Calculated properties

DFT (PBEsol) predicts that RbVCl3 (space group P63/mmc) (+0.75% biaxial strain in the (0001) plane) has a largest atomic spin magnetic moment of 2.491 Bohr magnetons. In the lab, unstrained RbVCl3 (P63/mmc) shows an ordered moment of 2.3 μB (for V, extrapolated to 0 K). GLLB-SC predicts that the magnesium mercury zinc sulfide MgHgZn$_2$S$_4$ (space group P3m1) ((0001)-plane biaxial strain: +1.2%) has a calculated band-gap energy of 2.01 eV. DFT (LDA) predicts that the cadmium zirconium hafnium oxide Cd$_2$ZrHfO$_6$ (space group P4/mmm) (remark: doubtful: it includes the strain energy of another functional's geometry) has a formation energy from the elements of -2.63 eV atom⁻¹. PBE0@PBE gives the barium lanthanum tantalum oxide Ba$_2$LaTaO$_6$ (space group R$\bar{3}$) a calculated min. direct gap of 6.379 eV. PET-OMat-S (machine-learned potential) gives PtCuNi (space group F-43m) a formation energy from the elements of 0.37 eV atom⁻¹. revPBE predicts that YSc4In3N8 (space group Pm) (-2% biaxial strain in the (001) plane) has an effective mass of electrons of 0.43 m0. DFT (PBEsol) predicts that Gd2CoTiO6 (space group Fm-3m) has an atomic volume of 10.8 Å³ per atom. DFT (PBEsol) gives a free-standing 2D crystal of Al$_4$SSe$_2$Te (+4% in-plane uniaxial strain perpendicular to the shortest lattice vector) an a of 3.735 Å, a b lattice parameter of 6.756 Å, a mean nearest-neighbour distance of 2.448 Å, a thickness d from the bottommost to the topmost atom of 5.030 Å, a d$_{min}$(Te–first shell) of 2.626 Å and a d$_{max}$ from Te to its first coordination shell of 2.661 Å. PET-OMat-S (machine-learned potential) gives C$_2$HfSi (space group P3m1) a C44 of 13.34 GPa and a Voigt-Reuss-Hill Poisson ratio ν$_{VRH}$ of 0.371. DFT (PBE) predicts that GeSiTi$_2$ (space group Pmmm) (uniaxial strain ε = +0.8% along [100]) has a calculated band-gap energy of 0.00 eV. PBE+D3(BJ) predicts that In8Te3Se3S2 (space group P3m1) (+3% shear strain between [1-100] and [0001]) has an E(ε) − E(0) of 0.781 meV per atom and a shear stress of 0.258 GPa. PBE+D3(BJ) predicts that CdSn2ZnO4 (space group P4mm) has a formation energy from the elements of -1.07 eV atom⁻¹.